Computed values

According to r²SCAN with HSE06 band edges, Pd_i in trigonal FOY (remark: a further charge may be stable; a lower state may be missing) has a lowest stable charge of -2 e.